Simulation summary

According to r2SCAN+rVV10, a substrate-free HfO₂ film 6 cation layers thick, cut parallel to the (110) plane of the tetragonal P42/nmc crystal (1 adsorbed H₂O per face per 26 Å² surface unit cell, indices based on a 3.6 × 3.6 × 5.2 Å unit cell) (remark: not checked against measurements; it may have no barrier to the lower form; the bare film was held to its symmetry; sensitive to the arrangement of H; only metastable) has an IE shift vs. bare film (from bulk Ev, avg. of both faces) of -0.98 eV.

According to one-shot HSE06 on r2SCAN+rVV10 orbitals and geometries, a free-standing (1̄01) slab of monoclinic (P21/c) ZrO₂ with 8 cation layers (each face with 1 O exchanged for NH per 35 Å²) (remark: not checked against measurements; sensitive to the arrangement of H) has an IE shift vs. bare film (from bulk Ev, avg. of both faces) of -0.35 eV.

At the one-shot HSE06 on r2SCAN+rVV10 orbitals and geometries level, a free-standing (100) film of 6 cation layers cut from monoclinic (P21/c) Hf0.5Zr0.5O2 (Hf and Zr in alternate planes, with 3 H2O taken up on each face per 27 Å² cell) (remark: not checked against measurements; some molecules are loosely bound and turn easily; sensitive to the arrangement of H) shows an IE shift vs. bare film (from bulk Ev, avg. of both faces) of -1.31 eV.

According to one-shot HSE06 on r2SCAN+rVV10 orbitals and geometries, a substrate-free alpha-Al₂O₃ film (R3̄c corundum) with (011̄2) orientation and 8 layers of cations (2 adsorbed H₂O per face per 24 Å² surface unit cell, indices based on a 4.8 × 4.8 × 13.0 Å unit cell) (remark: not checked against measurements; sensitive to the arrangement of H) has an IE shift vs. bare film (from bulk Ev, avg. of both faces) of -0.51 eV.

At the one-shot HSE06 on r2SCAN+rVV10 orbitals and geometries level, a free-standing (001)-cut membrane of rutile-structured TiO₂ (P42/mnm) comprising 10 cationic layers (4 × (NH in place of O) per 84 Å² on each face, 2×2 supercell) (remark: not checked against measurements; sensitive to the arrangement of H) shows an IE shift vs. bare film (from bulk Ev, avg. of both faces) of -0.32 eV.